Computed values

Sr$_{5}$SiSb$_{2}$ [Pnma]
functional: r2SCAN+rVV10
bulk modulus B$_{0}$: 30 GPa

Y$_{2}$PTe [R$\bar{3}$m]
functional: r2SCAN+rVV10
bulk modulus B$_{0}$: 79 GPa

LiPt [P-6m2]
functional: r²SCAN
bulk modulus B$_{0}$: 126 GPa

intermetallic MgIrPdAl [F$\bar{4}$3m]
functional: r²SCAN
bulk modulus B$_{0}$: 171 GPa